First-principles data

Q: What does r2SCAN on HSE06 geometries give for a Mn_Si center in zinc-blende silicon carbide (3C polytype, charge 0, spin 3/2, about Cs symmetry, nucleus: Si with 4 C at 1.85 to 1.89 Å, 3.13 Å from the atom with the most spin) (remark: the isotropic part lacks core polarization)?
A: The ²⁹Si Fermi contact term is -12.7 MHz and the anisotropic ²⁹Si hyperfine constant b (A∥ = a + 2b) is -0.91 MHz.